Calculated properties

Within GW (G0W0 from r²SCAN), K3SbS4 (potassium thioantimonate) [I-43m] (start: r²SCAN) is found to have a calculated band gap E_g of 4.28 eV. Ga2PbBaS6 [P1] was studied in r2SCAN, where its total magnetic moment per atom equals 0.00 μB/atom. Within r2SCAN, PdCs2H2 [I4/mmm] is found to have a total magnetic moment per atom of 0.00 μB/atom. Within r²SCAN+rVV10, AgNaO [I4/mmm] is found to have a heat of formation of -0.90 eV/atom. Within r²SCAN+rVV10, Cs4AsI [I41/amd] is found to have a heat of formation of -0.88 eV/atom. Within HSE06, Ta3Cs2I6Cl3 [C2/m] is found to have a calculated direct band gap of 1.73 eV and a calculated fundamental gap including spin–orbit effects of 1.63 eV. ReMnI2Cl4 [C2] was studied in r²SCAN+U, where its maximum local magnetic moment equals 4.48 μB, its spontaneous magnetization equals 0.00 T and its ferromagnetic stabilization energy relative to the lowest competing magnetic order equals -12 meV per magnetic atom. Within r²SCAN+rVV10, PtPbSe [Pca21] is found to have a total magnetic moment per atom of 0.00 μB/atom. BaSi2O4S [F-43m] was studied in HSE06, where its V/N equals 13.4 Å3/atom. Li10Pd3Si2 [Cm] was studied in the learned potential PET-MAD, at its own relaxed structure and not DFT's, where its V (MLIP-relaxed) equals 14.32 Å3/atom, its MLIP formation energy of the MLIP-relaxed structure equals -0.381 eV/atom and its energy above hull after MLIP-only relaxation equals 16 meV per atom. Within r2SCAN, MnVNb [Imma] is found to have a maximum local magnetic moment of 2.16 μB, a spontaneous magnetization of 0.00 T and an abs(P(E_F)) of 0.0 %. Na3MnF6 (sodium hexafluoromanganate(III)) [P21/c] was studied in r²SCAN+U, where its calculated direct band gap equals 1.75 eV.